| crystal | system | method | remark | gain of s electrons in the atom's sphere (relative to the same atom without the defect) |
|---|---|---|---|---|
| amorphous oxide with a metal composition of In:Ga:Zn = 1:3:6 | Zn atom (with a share of the trapped electrons; neighbours O at 1.93 and 1.98 Å; nearest metal Zn at 2.47 Å; 1.63 Å from the defect) at an O vacancy with one H 4.2 Å away (charge -1; as H on metal; the missing O was bonded to 1 Ga and 3 Zn; the metals nearest to the vacant site are Zn at 1.4 Å, Zn at 1.4 Å, Zn at 1.6 Å, Zn at 3.4 Å and Zn at 3.4 Å) | r2SCAN meta-GGA | a learned potential made the glass; metals trap two of the electrons, and in HSE06 such forms are almost never as stable as charge +1 | 0.10 |